1. Hf on Mo's site beside an adatom of H in free-standing monolayer 2H-MoS2: rev-vdW-DF2 (remark: the same atoms are lower as another defect; not checked against measurements) formation energy when neutral (from hcp Hf, H2 gas and bcc Mo) 0.10 eV
2. N on S's site beside N on S's site in the same plane in free-standing monolayer 2H-WS2: r²SCAN+rVV10 (remark: not checked against measurements) E_f(q=0), references N2 gas and α-S 3.10 eV
3. Cr_Pt in free-standing monolayer 1T-PtSe2: HSE06 (remark: a hybrid suits the metal reservoir poorly; a lower bound, as the guest's own compounds aren't counted; not checked against measurements) E^f(q = 0) at the Pt-rich limit, Cr chemical potential set by bulk bcc Cr 0.14 eV, E^f(q = 0) at the Se-rich limit, Cr chemical potential set by bulk bcc Cr -1.41 eV
4. Mo_W+V_Se defect complex in free-standing 2H-WSe2 single layer: HSE06 (remark: a lower bound, as the guest's own compounds aren't counted; not checked against measurements) E^f(q = 0) at the W-rich limit, Mo chemical potential set by bulk bcc Mo 1.59 eV, E^f(q = 0) at the Se-rich limit, Mo chemical potential set by bulk bcc Mo 0.62 eV
5. h-BN (monolayer, free-standing), defect: Re_B: rev-vdW-DF2 (remark: depends on the cell's size; a lower bound, as the guest's own compounds aren't counted; not checked against measurements) formation enthalpy of the neutral defect, ΔHf(q = 0), B-rich, Re chemical potential set by hcp Re 8.90 eV, formation enthalpy of the neutral defect, ΔHf(q = 0), N-rich, Re chemical potential set by hcp Re 6.35 eV
6. C-for-In substitution in a freestanding monolayer of InSe: r²SCAN+rVV10 (remark: a lower bound, as the guest's own compounds aren't counted; not checked against measurements) formation energy in the neutral charge state in the In-rich limit, with C referenced to graphite 5.17 eV, formation energy in the neutral charge state in the Se-rich limit, with C referenced to graphite 3.97 eV
7. Nb_Mo–H_ad complex in free-standing monolayer 2H-MoSe2: HSE06 (remark: the same atoms are lower as another defect; a lower bound, as the guest's own compounds aren't counted; not checked against measurements) defect formation energy (DFE) for charge state 0 (Mo-rich, Nb source: bcc Nb, H source: H2 gas) -0.11 eV, defect formation energy (DFE) for charge state 0 (Se-rich, Nb source: bcc Nb, H source: H2 gas) -2.42 eV